{"formula": "In3Ga3P2Sb3As", "sg": "P1", "xc": "r2SCAN meta-GGA", "calculated E_gap [eV]": 0.15}
{"formula": "CaPt2", "sg": "P6_3/mmc", "case": "point defect Ca_Pt^0 (site 1 of 2), 36-atom supercell, Pt-rich conditions", "xc": "PET-OMat-S (machine-learned potential)", "ΔEf [eV]": 3.10}
{"formula": "Y5NiSe4", "sg": "I4/m", "xc": "HLE17", "average DOS within approximately ±0.2 eV of the Fermi level [states/eV per atom]": 0.747}
{"formula": "CrPt6Sb", "sg": "P4/mmm", "case": "point defect V_Pt^0 (next to 8 Pt and 4 Sb), supercell size: 32 atoms", "xc": "r2SCAN meta-GGA", "average DOS within approximately ±0.4 eV of the Fermi level [states/eV per atom]": 0.851, "degree of spin polarisation around EF [%]": 44.08, "total magnetic moment per cell [μ_B]": 15.25, "maximum local spin moment [μ_B]": 3.425}
{"formula": "CsLuTe2", "sg": "P63/mmc", "case": "(11-20) surface, 11.0 Å film", "xc": "DFT (PBEsol)", "surface energy [J/m2]": 0.42}
{"formula": "Ca3Au2Zn2Sb4", "sg": "P-3m1", "case": "point defect Mg_Ca (12-fold site), 1/9 substitution", "xc": "HSE06 hybrid DFT", "average DOS within approximately ±0.4 eV of the Fermi level [states/eV per atom]": 0.096}
{"formula": "TaW6", "sg": "R-3", "xc": "DFT (PBEsol)", "lowest Γ-point phonon frequency excluding acoustic modes (imaginary reported as negative) [cm⁻¹]": 139.2}
{"formula": "Ca2HfPbO6", "sg": "P21/c", "xc": "r2SCAN+rVV10", "remark": "doubtful", "hole effective mass (harmonic mean over directions) [mₑ]": 1.259}
{"formula": "ordered Ba0.75Sr0.25", "sg": "P-6m2", "case": "point defect La_Ba (next to 12 Ba), 1/27 substitution", "xc": "r2SCAN+SOC", "average DOS within approximately ±0.4 eV of the Fermi level [states/eV per atom]": 1.690}
{"formula": "HfMnAu4", "sg": "P4/mmm", "xc": "r2SCAN meta-GGA", "average DOS within approximately ±0.4 eV of the Fermi level [states/eV per atom]": 0.357, "degree of spin polarisation around EF [%]": 15.46, "maximum local spin moment [μ_B]": 4.334}
{"formula": "CaIrO3", "sg": "R-3", "case": "(0001) surface, 9.7 Å film", "xc": "r2SCAN meta-GGA", "mean NN distance [Å]": 2.056, "film thickness t from the outermost nuclear positions [Å]": 7.282, "shortest interatomic contact [Å]": 1.961}
{"formula": "WIr2Al", "case": "(110) film, about 10 Å thick, with Ni for the outermost Al", "xc": "HSE06 hybrid DFT", "work function [eV]": 4.96}
{"formula": "Ag2Au6Sn", "sg": "Imm2", "xc": "PBEsol+D3(BJ)", "average DOS within approximately ±0.4 eV of the Fermi level [states/eV per atom]": 0.313}
{"formula": "Ba3InSb2O9", "sg": "P-3m1", "case": "point defect V_O^0 (next to 1 In and 1 Sb), 45-atom host supercell, chemical potentials taken from the elemental phases", "xc": "MACE-MPA-0 (machine-learned potential)", "ΔEf [eV]": 3.39}
{"formula": "Pt5Cu2Ga", "sg": "Pbam", "case": "Pd substituting for Cu, 1 in 8", "xc": "SOGGA", "remark": "doubtful: it includes the strain energy of another functional's geometry", "ΔE_sub [eV]": 0.23}
{"formula": "La2S3", "sg": "C2/m", "case": "point defect Bi_S (site 2 of 2), doped with 16.7% bismuth", "xc": "r2SCAN+D4", "total magnetic moment per cell [μ_B]": 1, "maximum local spin moment [μ_B]": 0.362}
{"formula": "ordered K0.25Rb0.75LiTe", "sg": "I4mm", "xc": "HSE06 hybrid DFT", "atomic volume [A^3/atom]": 31.9}
{"formula": "CaF2-type PtAl2", "case": "point defect W_Pt, 1/8 substitution", "xc": "DFT (PBEsol)", "average DOS within approximately ±0.4 eV of the Fermi level [states/eV per atom]": 0.471}
{"formula": "InGa4Al", "sg": "C2/m", "case": "(100) slab, film thickness 13.5 Å", "xc": "WC", "remark": "doubtful", "average DOS within approximately ±0.2 eV of the Fermi level [states/eV per atom]": 0.369}
{"formula": "AuBi2As", "sg": "R3m", "case": "Sn substituting for Bi (site 1 of 2), 25% Sn", "xc": "HSE06 hybrid DFT", "average DOS within approximately ±0.4 eV of the Fermi level [states/eV per atom]": 0.369}
{"formula": "SbAt3", "sg": "R-3", "xc": "r2SCAN+D3(BJ)", "GH [GPa]": 7.28, "VRH Young's modulus [GPa]": 18.34, "elastic stiffness coefficient c11 [GPa]": 26.84, "elastic stiffness coefficient c12 [GPa]": 7.86, "elastic stiffness coefficient c13 [GPa]": 6.61}
{"formula": "Hf6VAs2", "sg": "P-62m", "case": "(10-10) surface, 19.1 Å film", "xc": "HSE06 hybrid DFT", "work function [eV]": 3.51}
{"formula": "MgZnSi2P4", "sg": "I-4", "case": "Au substituting for Mg, 1 in 5", "xc": "r2SCAN meta-GGA", "ΔE_sub [eV]": 1.94}
{"formula": "USb2O6", "sg": "C2/m", "case": "free-standing 2D crystal, 1L nanosheet", "xc": "r2SCAN+D3(BJ)", "mean NN distance [Å]": 1.919, "z_max − z_min of the atomic positions [Å]": 3.197, "lattice parameter a [Å]": 4.011, "b-axis length [Å]": 13.32}